With r2SCAN meta-GGA, we obtain for Cs2CaGeO4 [I-4] a total magnetic moment per atom of 0.00 μ_B/atom.

Calculations on ZnB6N6 [#25] with r2SCAN meta-GGA yield a total magnetic moment per atom of 0.00 μ_B/atom.

Calculations on ordered BeTe0.25Se0.75 [#31] with r²SCAN+rVV10 yield a total magnetic moment per atom of 0.00 μ_B/atom.

With r²SCAN+rVV10, we obtain for ScHf2Ge4VSe12 [#5] a total magnetic moment per atom of 0.00 μ_B/atom.